hexagonal diamond Si(11$\bar{2}$0) surface, slab thickness 7.7 Å, H-passivated by r²SCAN -> E$_{vac}$ − E$_{VBM}$ 5.06 eV
PbSnS$_{2}$(110) surface (space group P4/mmm), 5.8 Å thick film by PBEsol -> E$_{vac}$ − E$_{VBM}$ 4.30 eV